{"compound": "Ca2Ta2O7 (calcium tantalum oxide)", "space_group": "No. 4", "method": "the study of doping limits (r2SCAN, against HSE06's band edges)", "n-type doping limit below the conduction band minimum [eV]": 0.23, "p-type doping limit relative to the valence band maximum [eV]": 1.57}
{"compound": "Mg6Ge2Si", "space_group": "No. 71", "method": "the study of doping limits (r2SCAN, against HSE06's band edges)", "n-type doping limit below the conduction band minimum [eV]": -0.62, "p-type doping limit relative to the valence band maximum [eV]": -0.41}
{"compound": "CdAs2O6", "space_group": "No. 162", "method": "the study of doping limits (r2SCAN, against HSE06's band edges)", "n-type doping limit below the conduction band minimum [eV]": -0.32, "p-type doping limit relative to the valence band maximum [eV]": 1.33}
{"compound": "Mg2PN3", "space_group": "No. 36", "method": "the study of doping limits (r2SCAN+rVV10, against HSE06's band edges)", "n-type doping limit below the conduction band minimum [eV]": 1.31, "p-type doping limit relative to the valence band maximum [eV]": -0.09}
{"compound": "HgCdSeS", "space_group": "R3m", "method": "the study of doping limits (r2SCAN, against HSE06's band edges)", "n-type doping limit below the conduction band minimum [eV]": -0.71, "p-type doping limit relative to the valence band maximum [eV]": -0.19}
{"compound": "AgB3O5", "space_group": "Pna21", "method": "the study of doping limits (r2SCAN, against HSE06's band edges)", "n-type doping limit below the conduction band minimum [eV]": 1.32}
{"compound": "GeTe2", "space_group": "P21/c", "method": "the study of doping limits (r2SCAN+rVV10, against HSE06's band edges)", "n-type doping limit below the conduction band minimum [eV]": -0.063, "p-type doping limit relative to the valence band maximum [eV]": 0.07}
{"compound": "ScSiTe3", "space_group": "No. 162", "method": "the study of doping limits (r2SCAN+rVV10, against HSE06's band edges)", "n-type doping limit below the conduction band minimum [eV]": -0.47, "p-type doping limit relative to the valence band maximum [eV]": 0.03}